DFT results

the reaction Ru(C2H5)Cp(CO)2* → Ru(cyclo[CCHCHCHCH])(C2H5)(CO)2* + H* on Ru(10-15) precovered with 11.8 H per nm² (slab cell with a surface area of 1.69 nm²) was studied in r2SCAN+rVV10//rev-vdW-DF2 (remark: the same calculation in rev-vdW-DF2 missed its lab check on clean surfaces' barriers; only an estimate, as no saddle converged; it binds differently on the clean surface), where its energy of the transition state less that on the clean surface, both relative to the gas equals 1.66 eV.

Within HISS, substitutional technetium on the silicon site (TcSi) in β-Si₃N₄ (total magnetization (μB): 0 for q = -1, 1 for q = -2) (remark: this method missed its lab check) is found to have a transition level above valence band (-1/-2) of 5.24 eV and a transition level below conduction band (-1/-2) of 1.38 eV.

The band of the scissor of CH2 bonded to two C (one mode per cell) at the reacting site after the step O-H* + SiMe3(NC4H8) → O-SiMe2(NC4H8)* + CH4 on α-cristobalite SiO2(101) with 4.9 single silanols per nm² (1.6 nm² cell) was studied in rev-vdW-DF2 (remark: such values missed their lab check in r2SCAN+rVV10; the product may have lower forms), where its harmonic wavenumber equals 1434 cm-1.

A complex of substitutional silicon on the yttrium site and substitutional nitrogen on the oxygen site (SiY–NO) in bixbyite Y₂O₃ (charge -1, spin 1/2, on the Y site with 6 O at a mean 2.28 Å, about C1 symmetry, nucleus: N with 1 Si at 1.74 Å and 3 Y at 2.41 to 2.47 Å, part of the defect, 4.38 Å from the atom with the most spin) was studied in r2SCAN on HSE06 geometries (remark: this charge is never the stable one; in a test radical the isotropic part was over 25% off the all-electron value), where its isotropic ¹⁴N hyperfine coupling a equals 1.11 MHz and its axial ¹⁴N hyperfine coupling b (A∥ = a + 2b) equals 0.09 MHz.

Within r2SCAN+rVV10, In/Gd co-doped rocksalt AlN with 12.5% In and 12.5% Gd on the cation sites (σ = 0, single SQS configuration, Al₃₆In₆Gd₆N₄₈) is found to have an effective coordination number of Al of 5.3, a mean bond length of Al of 2.046 Å, an effective coordination number of Gd of 5.9, a mean bond length of Gd of 2.321 Å, an effective coordination number of In of 5.7 and a mean bond length of In of 2.232 Å.

Ge substituting for Ta in amorphous Ta₅₀Si₂₀N₃₀ (site-averaged) was studied in RPBE on r2SCAN geometries (remark: not checked against measurements; a learned potential made the glass), where its substitution energy (against bulk Ge and bulk Ta) equals 1.96 eV.

A Cl atom (bonded to Ta, and to Zr of the surface) of intact adsorbed TaCl5 on hydroxylated monoclinic ZrO₂ (-111) facet with 4.5 μ-OH groups per nm² (surface coverage 0.75 nm⁻²) was studied in HSE06 ΔSCF on r2SCAN+rVV10 geometries (remark: not checked against measurements; a bond of the surface opens), where its core-level Cl 2p3/2 binding-energy shift (relative to Cl bonded to Ta in gaseous TaCl5, a mean over 5 such atoms) equals -2.55 eV.

Within r²SCAN, ZnS (P63mc) (wurtzite structure, in tension along [0001], other stresses relaxed) is found to have a distance between the Zn-S neighbours that the load stretches most (at 0% tensile strain) of 2.338 Å, a distance between the Zn-S neighbours that the load stretches most (at 1% tensile strain) of 2.350 Å, a distance between the Zn-S neighbours that the load stretches most (at 2.5% tensile strain) of 2.366 Å, a distance between the Zn-S neighbours that the load stretches most (at 5% tensile strain) of 2.401 Å, a distance between the Zn-S neighbours that the load stretches most (at 7.5% tensile strain) of 2.446 Å and a distance between the Zn-S neighbours that the load stretches most (at 10% tensile strain) of 2.501 Å.

Mg/Si co-doped rocksalt Al₀.₆₇Sc₀.₃₃N with 8.33% Mg and 8.33% Si on the cation sites (σ = 0, single SQS configuration, Al₂₄Sc₁₆Si₄Mg₄N₄₈) was studied in r²SCAN (remark: not checked against measurements), where its lattice constant a equals 4.229 Å.

An O atom (bonded to 3 In and 1 Ga; to 3 In without the defect; 3.36 Å from the defect) at interstitial H (charge -1; as a hydroxyl; nearest metals Zn at 2.6 Å, Zn at 2.7 Å, In at 3.0 Å, Ga at 3.5 Å and In at 3.8 Å) in amorphous InGaZnO4 of low density (4.75 g/cm³) was studied in r²SCAN (remark: not checked against measurements; a learned potential made the glass; the structure isn't a minimum in HSE06; metals trap two of the electrons, and in HSE06 such forms are almost never as stable as charge +1; includes a lasting rearrangement of the glass; without the cell's charged background, about 0.2 eV higher per unit of positive charge; with the core hole its sign may differ), where its initial-state O 1s binding-energy shift (relative to its element's mean in the defect-free film) equals -0.25 eV and its initial-state O 1s binding-energy shift (relative to the same atom without the defect) equals -0.08 eV.

the reaction Ni(iPr-dad)2* → Ni(iPr-dad)* + iPr-dad* on Al/Ni-terminated NiAl(110) precovered with 1.8 CH3CH(CH2)CH3 per nm² (1.64 nm² cell, iPr-dad: 1,4-diisopropyl-1,4-diazabutadiene) was studied in RPBE//rev-vdW-DF2 (remark: DFT didn't follow the whole path; the reactant is unbound in this method, so this means little), where its activation barrier from the adsorbed reactant equals 2.45 eV.

A complex of substitutional zirconium on the hafnium site and substitutional yttrium on the hafnium site (ZrHf–YHf) in ferroelectric orthorhombic HfO₂ (charge +1, spin 1, about C1 symmetry, nucleus: Hf with 7 O at 2.05 to 2.21 Å, 4.2 Å from the atom with the most spin) was studied in HSE (remark: the electron may be partly the host's own; the isotropic part lacks core polarization), where its principal ¹⁷⁷Hf hyperfine value (smallest in size) equals -10.5 MHz, its principal ¹⁷⁷Hf hyperfine value (middle in size) equals -11.3 MHz and its principal ¹⁷⁷Hf hyperfine value (largest in size) equals -11.9 MHz.